First-principles data

When CdMgS4Zn2 (102) [I-42m, no. 121] (top layer CdMgS4Zn2, then CdMgS4Zn2, from the bulk band edges) is calculated with r2SCAN meta-GGA, the electron affinity is 3.8 eV.